rVV10 gives Fe3CoNi2 (C2/m, monoclinic) (using the Fe3CoPd2 cell parameters) a density of states within about 0.2 eV of the Fermi level of 1.001 states/eV per atom, a spin polarisation near the Fermi level of -66.83 % and a largest spin moment on one atom of 2.703 μB.

optB88-vdW predicts that Sc2Ir3Pb2 (R3m, rhombohedral) (remark: doubtful: it includes the strain energy of another functional's geometry) has a formation energy of -0.34 eV/atom.